First-principles data

crystal; system; functional; In IAO atomic charge [e]; mean intrinsic atomic orbital charge per acetylacetonate ligand [e]; mean IAO partial charge on the H₂O ligands [e]; charge of the most positive hydrogen atom in the intrinsic atomic orbital basis [e]
[In(C₅H₇O₂)₂(H₂O)₂]⁺(aq); "octahedral, singlet, ligand bound by 4 carbonyl O; ligand, in any protonation state: acetylacetonate"; ωB97M-V/SMD//B3LYP-D4 with no outer waters; 1.60; -0.47; 0.17; 0.440